Computed values

Compound, System, Theory, Result
neutral As atom interacting with a neutral W atom in vacuum, lowest electronic state found, scalar-relativistic r2SCAN, energy of the next electron configuration found above the lowest (1.3 Å apart) 0.12 eV; energy of the next electron configuration found above the lowest (1.4 Å apart) 0.74 eV; energy of the next electron configuration found above the lowest (1.5 Å apart) 0.98 eV; energy of the next electron configuration found above the lowest (1.6 Å apart) 0.81 eV; energy of the next electron configuration found above the lowest (1.8 Å apart) 0.75 eV; energy of the next electron configuration found above the lowest (2 Å apart) 0.87 eV
neutral Cr atom interacting with a neutral Rh atom in vacuum, lowest electronic state found, scalar-relativistic r2SCAN, energy of the next electron configuration found above the lowest (1 Å apart) 0.30 eV; energy of the next electron configuration found above the lowest (1.1 Å apart) 0.08 eV; energy of the next electron configuration found above the lowest (1.2 Å apart) 0.16 eV; energy of the next electron configuration found above the lowest (1.3 Å apart) 0.36 eV; energy of the next electron configuration found above the lowest (1.4 Å apart) 0.38 eV; energy of the next electron configuration found above the lowest (1.5 Å apart) 0.12 eV
neutral He atom interacting with a neutral La atom in vacuum, lowest electronic state found, scalar-relativistic r2SCAN, energy of the next electron configuration found above the lowest (1.5 Å apart) 0.45 eV; energy of the next electron configuration found above the lowest (1.6 Å apart) 0.33 eV; energy of the next electron configuration found above the lowest (1.8 Å apart) 0.17 eV; energy of the next electron configuration found above the lowest (2 Å apart) 0.07 eV; energy of the next electron configuration found above the lowest (2.2 Å apart) 0.03 eV; energy of the next electron configuration found above the lowest (2.4 Å apart) 0.01 eV
an isolated pair of neutral W and Tl atoms, lowest electronic state found, scalar-relativistic r2SCAN, energy of the next electron configuration found above the lowest (0.45 Å apart) 0.21 eV; energy of the next electron configuration found above the lowest (0.5 Å apart) 0.45 eV; energy of the next electron configuration found above the lowest (0.6 Å apart) 0.52 eV; energy of the next electron configuration found above the lowest (0.7 Å apart) 0.35 eV; energy of the next electron configuration found above the lowest (0.8 Å apart) 0.37 eV; energy of the next electron configuration found above the lowest (0.9 Å apart) 0.23 eV
an isolated pair of neutral Nb and Sb atoms, lowest electronic state found, scalar-relativistic r2SCAN, energy of the next electron configuration found above the lowest (0.35 Å apart) 0.79 eV; energy of the next electron configuration found above the lowest (0.4 Å apart) 0.01 eV; energy of the next electron configuration found above the lowest (0.45 Å apart) 0.02 eV; energy of the next electron configuration found above the lowest (0.5 Å apart) 0.17 eV; energy of the next electron configuration found above the lowest (1.2 Å apart) 0.24 eV; energy of the next electron configuration found above the lowest (1.3 Å apart) 0.18 eV
neutral Ga atom interacting with a neutral Hf atom in vacuum, lowest electronic state found, scalar-relativistic r2SCAN, energy of the next electron configuration found above the lowest (1.2 Å apart) 0.27 eV; energy of the next electron configuration found above the lowest (1.3 Å apart) 0.14 eV; energy of the next electron configuration found above the lowest (1.4 Å apart) 0.50 eV; energy of the next electron configuration found above the lowest (1.5 Å apart) 0.72 eV; energy of the next electron configuration found above the lowest (1.6 Å apart) 0.74 eV; energy of the next electron configuration found above the lowest (1.8 Å apart) 0.28 eV
neutral O atom interacting with a neutral Mo atom in vacuum, lowest electronic state found, scalar-relativistic r2SCAN, energy of the next electron configuration found above the lowest (0.15 Å apart) 0.09 eV; energy of the next electron configuration found above the lowest (0.7 Å apart) 0.70 eV; energy of the next electron configuration found above the lowest (0.8 Å apart) 0.17 eV; energy of the next electron configuration found above the lowest (0.9 Å apart) 0.71 eV; energy of the next electron configuration found above the lowest (1.1 Å apart) 0.86 eV; energy of the next electron configuration found above the lowest (1.2 Å apart) 0.54 eV
neutral Sc atom interacting with a neutral Ir atom in vacuum, lowest electronic state found, scalar-relativistic r2SCAN, energy of the next electron configuration found above the lowest (0.7 Å apart) 0.83 eV
an isolated pair of neutral Ru and Tl atoms, lowest electronic state found, scalar-relativistic r2SCAN, energy of the next electron configuration found above the lowest (0.4 Å apart) 0.59 eV; energy of the next electron configuration found above the lowest (0.45 Å apart) 0.22 eV; energy of the next electron configuration found above the lowest (1.1 Å apart) 0.80 eV; energy of the next electron configuration found above the lowest (1.2 Å apart) 0.80 eV; energy of the next electron configuration found above the lowest (1.6 Å apart) 0.40 eV; energy of the next electron configuration found above the lowest (1.8 Å apart) 0.17 eV
neutral Ir atom interacting with a neutral Au atom in vacuum, lowest electronic state found, scalar-relativistic r2SCAN, energy of the next electron configuration found above the lowest (1.6 Å apart) 0.64 eV; energy of the next electron configuration found above the lowest (1.8 Å apart) 0.28 eV; energy of the next electron configuration found above the lowest (2 Å apart) 0.17 eV; energy of the next electron configuration found above the lowest (2.2 Å apart) 0.06 eV; energy of the next electron configuration found above the lowest (2.4 Å apart) 0.01 eV
neutral F atom interacting with a neutral Rh atom in vacuum, lowest electronic state found, scalar-relativistic r2SCAN, energy of the next electron configuration found above the lowest (1.2 Å apart) 0.64 eV; energy of the next electron configuration found above the lowest (1.3 Å apart) 0.31 eV; energy of the next electron configuration found above the lowest (1.4 Å apart) 0.07 eV; energy of the next electron configuration found above the lowest (1.5 Å apart) 0.07 eV; energy of the next electron configuration found above the lowest (1.6 Å apart) 0.14 eV
an isolated pair of neutral Se and Rb atoms, lowest electronic state found, scalar-relativistic r2SCAN, energy of the next electron configuration found above the lowest (2.4 Å apart) 0.66 eV